C:ZrO2 (antipolar Pbca, C on 1.56% of anion sites, compensating V_O on 1.56% of O sites) (stress-free, Zr32CO62 cell) was studied in DFT-LDA (remark: not checked against measurements), where its shortest edge of the pseudocubic cell equals 4.994 Å, its middle edge of the pseudocubic cell equals 5.054 Å and its longest edge of the pseudocubic cell equals 5.211 Å.

Within DFT (PBEsol), Hf0.5Zr0.5O2 (polar orthorhombic Pca2₁) doped with Ba on 6.25% of the cation sublattice and charge-balanced by vacancies on 3.12% of O sites (clamped to the polar phase's (001) plane at 0% biaxial strain, in its own lowest orientation, one quasi-random Hf15Zr15Ba2O62 cell) (remark: not checked against measurements) is found to have a shortest edge of the pseudocubic cell of 5.033 Å, a middle edge of the pseudocubic cell of 5.115 Å and a longest edge of the pseudocubic cell of 5.286 Å.

Within r2SCAN+rVV10, Sn-alloyed polar Pca2₁ HfO2 with Sn on 6.25% of cation sites (clamped to the polar phase's (111) plane at 0% biaxial strain, in its own lowest orientation, one quasi-random Hf30Sn2O64 cell) (remark: not checked against measurements) is found to have a shortest edge of the pseudocubic cell of 5.013 Å, a middle edge of the pseudocubic cell of 5.043 Å and a longest edge of the pseudocubic cell of 5.237 Å.

the P21/c monoclinic phase of Hf0.5Zr0.5O2 with La dopants on 3.12% of cation sites and P co-dopants on 3.12% (stress-free, one quasi-random Hf15Zr15LaPO64 cell) was studied in DFT-LDA (remark: not checked against measurements), where its shortest edge of the pseudocubic cell equals 5.102 Å, its middle edge of the pseudocubic cell equals 5.148 Å and its longest edge of the pseudocubic cell equals 5.258 Å.

polar orthorhombic (Pca21) HfO2 with Y on 6.25% of the cation sites and compensating vacancies on 1.56% of the O sites (clamped to the polar phase's (001) plane at +2% biaxial strain, in its own lowest orientation, one quasi-random Hf30Y2O63 cell) was studied in r2SCAN+rVV10 (remark: not checked against measurements), where its shortest edge of the pseudocubic cell equals 4.977 Å, its middle edge of the pseudocubic cell equals 5.135 Å and its longest edge of the pseudocubic cell equals 5.350 Å.

t-ZrO2:Al (P42/nmc) with 12.5% Al on the cation sublattice and 3.12% charge-compensating V_O on the O sublattice (clamped to the polar phase's (001) plane at -2% biaxial strain, in its own lowest orientation, one quasi-random Zr28Al4O62 cell) was studied in DFT (PBEsol) (remark: not checked against measurements; the tetragonal cell is distorted, and is tetragonal only on average), where its shortest edge of the pseudocubic cell equals 4.909 Å, its middle edge of the pseudocubic cell equals 5.106 Å and its longest edge of the pseudocubic cell equals 5.155 Å.

Within r2SCAN+rVV10, antipolar orthorhombic (Pbca) Hf0.5Zr0.5O2 with Lu on 6.25% of the cation sites and compensating vacancies on 1.56% of the O sites (clamped to the polar phase's (111) plane at +2% biaxial strain, in its own lowest orientation, one quasi-random Hf15Zr15Lu2O63 cell) (remark: not checked against measurements) is found to have a shortest edge of the pseudocubic cell of 5.073 Å, a middle edge of the pseudocubic cell of 5.130 Å and a longest edge of the pseudocubic cell of 5.283 Å.

antipolar orthorhombic Pbca Hf0.5Zr0.5O2 with a terbium cation fraction of 18.8% and a compensating oxygen-vacancy concentration of 4.69% of O sites (stress-free, one quasi-random Hf13Zr13Tb6O61 cell) was studied in DFT (PBEsol) (remark: not checked against measurements; the antipolar phase is strongly distorted; a more distorted form of the stress-free antipolar phase is lower), where its shortest edge of the pseudocubic cell equals 5.109 Å, its middle edge of the pseudocubic cell equals 5.134 Å and its longest edge of the pseudocubic cell equals 5.220 Å.